{"compound": "Rb3K2LiSb2", "space_group": "R-3m", "method": "HSE", "calculated smallest valence-to-conduction band gap at the same k-point [eV]": 1.328, "hole effective mass m_h* harmonically averaged over directions [m_0]": 1.208}
{"compound": "triclinic C₁₄H₁₂O₈S₄", "space_group": "No. 2", "system": "[100] axis strained by +3.6%, remaining dimensions unchanged", "method": "LDA", "calculated smallest valence-to-conduction band gap at the same k-point [eV]": 0.809}
{"compound": "triclinic C₁₃H₁₂N₂O₂", "space_group": "No. 2", "method": "HSE06+D3", "calculated smallest valence-to-conduction band gap at the same k-point [eV]": 3.711}
{"compound": "triclinic C₁₀H₁₈Br₂N₄S₂Sn", "space_group": "No. 2", "system": "-2.4% uniaxial strain parallel to [010]", "method": "HSE06+D3(BJ)", "remark": "doubtful: the cells may differ in a second way, such as a distortion that only some of them made, so their differences needn't come from the stated change", "calculated smallest valence-to-conduction band gap at the same k-point [eV]": 4.546}
{"compound": "tetragonal Be₄Te₅Zn", "space_group": "No. 119", "method": "SCAN0", "calculated smallest valence-to-conduction band gap at the same k-point [eV]": 3.452}
{"compound": "monoclinic NbO₄Sb", "space_group": "No. 15", "method": "HSE", "calculated smallest valence-to-conduction band gap at the same k-point [eV]": 3.226, "median optical transition energy [eV]": 6.926, "experiment": "NbO4Sb (Pna21): band gap 3.12 eV (powder)"}
{"compound": "hexagonal ordered AlTe₀.₅Se₀.₅", "space_group": "No. 187", "system": "lattice fixed to that of Ga₂TeSe", "method": "rev-vdW-DF2", "calculated smallest valence-to-conduction band gap at the same k-point [eV]": 0.859}
{"compound": "3R-MoSe2", "space_group": "R3m", "system": "+1% uniaxial strain along [0001]", "method": "vdW-DF-cx", "calculated smallest valence-to-conduction band gap at the same k-point [eV]": 1.583, "experiment": "unstrained MoSe2 (2H, P63/mmc): smallest direct gap 1.6 eV"}
{"compound": "orthorhombic GeSi₅", "space_group": "No. 21", "system": "+3% (001) biaxial strain", "method": "PBE0", "calculated smallest valence-to-conduction band gap at the same k-point [eV]": 1.398}
{"compound": "tetragonal Ba₂CaRuSe₆", "space_group": "No. 87", "system": "-1.2% (001) biaxial strain", "method": "HSE", "calculated smallest valence-to-conduction band gap at the same k-point [eV]": 1.280, "highest spin magnetic moment among all atomic sites [μ_B]": 0.000}
{"compound": "tetragonal GaI₄Na₃", "space_group": "No. 139", "system": "+3% uniaxial strain parallel to [110]", "method": "HSE", "calculated smallest valence-to-conduction band gap at the same k-point [eV]": 2.748, "E_strained − E_unstrained [meV atom⁻¹]": 1.782, "uniaxial stress (tension positive) [GPa]": 0.551}
{"compound": "monoclinic Ca₆LiN₃Na₂Se₃", "space_group": "No. 12", "system": "-1.5% (100) biaxial strain", "method": "GGA-PBEsol", "calculated smallest valence-to-conduction band gap at the same k-point [eV]": 0.541}